HSE06 + one-dimensional multiphonon theory gives the V$_{\mathrm{O}}$–La$_{\mathrm{Hf}}$ pair in monoclinic HfO$_2$ (O site surrounded by 3 Hf atoms averaging 2.08 Å away, m$_{tot}$(q = +2) = 1 μB, m$_{tot}$(q = +1) = 0 μB) (remark: the host also self-traps holes; from an extrapolated curve; such values missed their lab check badly, and real capture can be far faster) a direct NMP hole capture cross section, 300 K, charge state +1 of 4.3e-20 cm², a direct NMP hole capture cross section, 150 K, charge state +1 of 4.3e-23 cm², a direct NMP hole capture cross section, 450 K, charge state +1 of 8.7e-19 cm², a direct multiphonon rate coefficient for hole capture at room temperature into the defect with initial charge q = +1 of 2.8e-13 cm³/s and an apparent activation energy E$_σ$ for hole capture at charge +1, from the cross-section near 300 K of 0.22 eV.
HSE06 + one-dimensional multiphonon theory gives N$_{\mathrm{Ga}}$ in wurtzite GaN in #186 (net spin moment: 1 μB for charge +1, 0 μB for charge 0) (remark: other routes probably dominate; depends on where the coupling is taken; such values missed their lab check badly, and real capture can be far faster) a direct multiphonon-emission cross section for conduction-band electron capture at room temperature, q = +1 of 9.8e-19 cm², a direct multiphonon-emission cross section for conduction-band electron capture at 150 K, q = +1 of 8.9e-19 cm², a direct multiphonon-emission cross section for conduction-band electron capture at 450 K, q = +1 of 1.6e-18 cm², a direct multiphonon electron capture coefficient at room temperature for the defect in charge state +1 of 2.6e-11 cm³/s and an E$_σ$ for electron capture near 300 K, initial charge state q = +1 of 0.02 eV.